Calculated properties

DFT-r2SCAN run on Y3GeN2 in P63/mmc finished: field gradient Vzz (Ge) = -24.4 ×10²¹ V/m², field gradient's asymmetry (Ge) = 0.00, quadrupole coupling size (Ge) = 116 MHz, highest NQR line (Ge) = 19.3 MHz, field gradient Vzz (N) = 0.21 ×10²¹ V/m², field gradient's asymmetry (N) = 0.00